First-principles data

Q: What does r²SCAN with HSE06 band edges give for the interface between HfRh and SiGe(100) (remark: this method failed its lab check)?
A: The electron Schottky barrier is 0.65 eV and the hole Schottky barrier is 0.38 eV.

Q: What does r²SCAN with HSE06 band edges give for largely disordered Ni3Zr on amorphous HfO2 with 7 O/nm² between them (remark: a learned potential made the glass; doubtful)?
A: The hole Schottky barrier is 3.935 eV.

Task: estimate the HSE06 + SOC result for the Ga0.875Al0.125N–Al0.9375In0.0625N heterointerface grown on GaN(0001).
Answer: ΔEc (Al0.9375In0.0625N relative to Ga0.875Al0.125N) 0.826 eV, calculated bandgap of Ga0.875Al0.125N 3.466 eV and calculated bandgap of Al0.9375In0.0625N 4.718 eV

Q: What does r²SCAN give for the Al2O3–largely disordered LaSr interface, interfacial oxygen 7 nm⁻² (remark: a learned potential made the glass)?
A: The separated-electrode WF is 2.901 eV.

Q: What does r²SCAN+rVV10 give for the TaC(100) (Fm-3m)/Mo(100) (Im-3m) interface?
A: The work of separation W_sep is 5.76 J/m2, the minimum atom–atom distance between film and substrate is 2.08 angstrom and the junction contact potential is -0.25 eV.

Q: What does r²SCAN+rVV10 with HSE06 band edges give for a TbAs(100) (Fm-3m)/ZrS3(001) (P21/m) Schottky contact (remark: this method failed a lab check: a barrier's change between two metals on one substrate; 4f levels left out)?
A: The electron Schottky barrier is 0.10 eV and the hole Schottky barrier is 1.87 eV.

Q: What does r²SCAN+rVV10 with dielectric-dependent hybrid r²SCAN band edges give for Fd-3m Si(110) on I-42d CuGaS2(110) (remark: not checked against measurements)?
A: The ΔEv (Si relative to CuGaS2) is 0.89 eV and the ΔEc (Si relative to CuGaS2) is -0.28 eV.

Task: estimate the r²SCAN with HSE06 band edges result for VNi3 on AlGaAs2(001) (remark: this method failed its lab check).
Answer: electron Schottky barrier 1.03 eV and hole Schottky barrier 0.71 eV

Q: What does r²SCAN give for Sb_Si at the A-type CoSi2/Si(111) interface (impurity sheet density 0.65×10¹⁴ cm⁻²) (remark: an idealized interface; this method failed its lab check)?
A: The dopant-induced shift of the electron Schottky barrier is -0.06 eV.

Q: What does r²SCAN with hybrid band edges give for GaN with a Tb0.7La0.3O1.5 overlayer (remark: a learned potential made the glass; this method failed a lab check: barrier for electrons; 4f levels left out)?
A: The ΔEc (Tb0.7La0.3O1.5 relative to GaN) is 1.801 eV.

Task: estimate the r²SCAN result for the Al2O3–largely disordered Pb3Zr interface, interfacial oxygen 4.5 nm⁻² (remark: a learned potential made the glass; this method failed its lab check).
Answer: effective work function of the metal on the dielectric 4.465 eV

Task: estimate the r²SCAN+rVV10 with HSE06 band edges result for Pnma LaYO3(100) on R32 Ga7Te10(01-12).
Answer: ΔEv (LaYO3 relative to Ga7Te10) -1.66 eV and ΔEc (LaYO3 relative to Ga7Te10) 3.21 eV

Q: What does r²SCAN+rVV10 with HSE06 band edges give for Ir(111)/CaF2(111)?
A: The electron Schottky barrier is 4.47 eV.

Q: What does r²SCAN+rVV10 give for I-42d CuInSe2(110) on P-4m2 Ga2AsP(112) [zincblende (110)], fit 2?
A: The ideal work of separation is 1.43 J/m2, the d_min across the interface is 2.20 angstrom and the interfacial dipole step Δ_dip is 0.05 eV.

Q: What does r²SCAN give for carbon occupying Ge or Si lattice sites at the interface of germanium on (111)-oriented silicon (impurity sheet density 1.95×10¹⁴ cm⁻²)?
A: The E(Si site, interior of Si) − E(main interface site) is 0.03 eV, the relative energy ΔE (Si site, Si atomic layer 6, main interface site = 0) is 0.02 eV, the energy for Si-site substitution in the third atomic layer of Si with respect to the main interfacial site is 0.02 eV, the ΔE (substituting for Si in Si atomic layer 2, relative to the main interface site) is 0.00 eV, the relative energy E_rel on a lattice site in the 1st atomic plane of Si (main interface site taken as zero) is 0.24 eV and the relative energy E_rel on a lattice site in the 1st atomic plane of Ge (main interface site taken as zero) is 0.00 eV.

Task: estimate the r²SCAN result for the interface between RhIn and c-BN(001).
Answer: interfacial energy γ 4.90 J/m2

Task: estimate the r²SCAN with HSE06 band edges result for the interface between TaSi2 and Si(100), with interfacial Ge (remark: this method failed its lab check).
Answer: electron Schottky barrier 0.56 eV and hole Schottky barrier 0.56 eV

Q: What does r²SCAN give for the interface between ScAl3 and CdZnTe2(110)?
A: The interfacial energy γ is 0.80 J/m2.

Task: estimate the r²SCAN+rVV10 with HSE06 band edges result for an IrO2(110) (P42/mnm)/ZnIn2Te4(100) (I-4) Schottky contact (remark: this method failed a lab check: a barrier's change between two metals on one substrate).
Answer: electron Schottky barrier 0.86 eV and hole Schottky barrier 0.59 eV

Q: What does r²SCAN+rVV10 with HSE06 band edges give for a Pd(111) (Fm-3m)/NiF2(101) (P42/mnm) Schottky contact (remark: this method failed a lab check: a barrier's change between two metals on one substrate)?
A: The electron Schottky barrier is 3.01 eV and the hole Schottky barrier is 2.97 eV.

Task: estimate the a dielectric-dependent hybrid + SOC result for PbZr0.5Sn0.5O3/BaSnO3 on PbZr0.5Sn0.5O3(001) (remark: this method failed a lab check: barrier for electrons).
Answer: ΔEc (BaSnO3 relative to PbZr0.5Sn0.5O3) -1.580 eV

Task: estimate the r²SCAN+rVV10 with HSE06 band edges result for HfZrO4(001) (P21) [ferroelectric hafnia (100)] grown on Ge4As2Te7(0001) (R-3m).
Answer: ΔEv (HfZrO4 relative to Ge4As2Te7) -4.21 eV and ΔEc (HfZrO4 relative to Ge4As2Te7) 1.35 eV

Task: estimate the r²SCAN+rVV10 result for P4/nmm ZrS(001) on P63/mmc Hf(10-10).
Answer: work of separation W_sep 2.34 J/m2, minimum atom–atom distance between film and substrate 2.39 angstrom and junction contact potential -0.64 eV

Q: What does r²SCAN+rVV10 give for the VTc(110) (Pm-3m)/Si2CN4(100) (Aea2) interface?
A: The minimum atom–atom distance between film and substrate is 2.05 angstrom and the interface dipole (ID) is -0.10 eV.